Computed values

When CsRbMn2Br6 [P-6m2, No. 187] is calculated with rSCAN (remark: not the ground state), the net magnetization is 1.0 Bohr magnetons per atom.

When lutetium replacing yttrium in YSnSe2O [Cmme, No. 67] (1/6 substitution) is calculated with rVV10, the DOS near EF (about ±0.4 eV) is 0.221 states/eV per atom.

We ran r²SCAN+SOC on tantalum replacing niobium (4-fold site) in SrNb5O8 [P4/m, No. 83] (1/10 substitution) and found that its DOS near EF (about ±0.4 eV) is 0.167 states/eV per atom.

When a neutral missing titanium atom in Ta2TiC2Si [I4mm, No. 107] (30 atoms per supercell) is calculated with r²SCAN+SOC, the DOS near EF (about ±0.4 eV) is 0.405 states/eV per atom.

We ran TM on cadmium replacing gallium (site 1 of 2) in BaGa4O7 [Pmn2_1, No. 31] (1/16 substitution) and found that its total spin magnetic moment of the cell is 1.001 μ_B and its largest atomic spin magnetic moment is 0.571 μ_B.

We ran MACE-MPA-0 (machine-learned potential) on cadmium replacing silver in NiAgCu2In2 [P3m1, No. 156] (1/6 substitution) and found that its substitutional energy is 0.1 eV.

We ran r2SCAN meta-GGA on phosphorus replacing oxygen (site 7 of 8) in Ca2Ru3O8 [P1, No. 1] (1/16 substitution) and found that its substitutional energy is 3.1 eV.

When copper replacing zinc in CdZnO2 [I-42d, No. 122] (1/8 substitution) is calculated with GGA-PBEsol, the substitutional energy is 2.6 eV.

When gold replacing tungsten in SrWO4 [C2/c, No. 15] (1/4 substitution) is calculated with DD-RSH-CAM, the calculated gap between the highest occupied and lowest unoccupied levels is 3.440 eV, the total spin magnetic moment of the cell is 3 μ_B and the largest atomic spin magnetic moment is 0.760 μ_B.

We ran MS2 on Mg2YAu [F-43m, No. 216] and found that its DOS near EF (about ±0.4 eV) is 0.506 states/eV per atom.

We ran r2SCAN meta-GGA on the (110) surface of K2NiF6 [Fm-3m] (5.7 Å film) and found that its surface formation energy is 0.2 J/m^2.

Measurements on ZrO2 (monoclinic, P21/c) find a mean surface energy of 1.9 J/m² (surface enthalpy, derived from experimental data). We ran rigid-ion Morse (force field) on monoclinic ZrO2 (110) (10.9 Å thick film) and found that its surface formation energy is 2.4 J/m^2.

In experiments on undoped ZnTe (cubic, F-43m), the band gap is 2.26 eV (300 K). We ran GW (G0W0 from r²SCAN) on rhodium replacing zinc in zinc-blende ZnTe (1/16 substitution) (remark: doubtful) and found that its calculated max. energy gap near EF is 0.998 eV.

When WMo2Al [P4_2/mmc, No. 131] is calculated with optB88-vdW, the DOS near EF (about ±0.4 eV) is 0.434 states/eV per atom.

We ran r²SCAN+D3(BJ) on a neutral missing platinum atom (next to 2 S, 3 Se and 1 Te) in Pt5S2Se6Te2 [Cm, No. 8] (pure-element reservoirs, 30-atom supercell) and found that its defect formation enthalpy ΔHf is 2.8 eV.

We ran DFT-LDA on U2Pt2In (100) [P4_2/mnm, No. 136] (11.1 Å thick film) (remark: doubtful: the cells may differ in a second way, such as a distortion that only some of them made, so their differences needn't come from the stated change) and found that its work function is 3.5 eV.

When ScIn2AlGaN5 [Cm] is calculated with r²SCAN+SOC, the effective mass of electrons is 0.24 m_0.

We ran DFT-LDA on a neutral missing phosphorus atom (site 2 of 3) in In2Ga3P5 [C2, No. 5] (pure-element reservoirs, 30-atom supercell) (remark: doubtful: it includes the strain energy of another functional's geometry) and found that its defect formation enthalpy ΔHf is 3.3 eV.

When selenium replacing tellurium in V3Te2 [I4/mmm, No. 139] (1/10 substitution) is calculated with rev-vdW-DF2, the DOS near EF (about ±0.4 eV) is 0.733 states/eV per atom.

We ran HSE12 on a slab model of the (100) surface of Hf2In5 (thickness ≈ 10 Å, Zn substituted for the outermost In) and found that its DOS near EF (about ±0.2 eV) is 0.607 states/eV per atom.

When Ti2PtCuAl2 (11-20) [P-6m2, No. 187] (8.7 Å thick film) is calculated with r²SCAN+SOC, the DOS near EF (about ±0.2 eV) is 0.906 states/eV per atom.

When a neutral missing antimony atom in ZrNbSb [I4/mmm, No. 139] (30 atoms per supercell) is calculated with r2SCAN meta-GGA, the average outward displacement of the defect's nearest neighbors is -0.164 Å and the greatest distance moved by any host atom is 0.301 Å.

We ran r2SCAN meta-GGA on a neutral missing nickel atom (10-fold site) in Ni5AlAs [P4/mmm, No. 123] (28 atoms per supercell) and found that its DOS near EF (about ±0.4 eV) is 0.399 states/eV per atom.

When hafnium replacing zirconium in ZrTa2SiC4 [P3m1, No. 156] (1/4 substitution) is calculated with MACE-MPA-0 (machine-learned potential), the substitutional energy is 0.0 eV.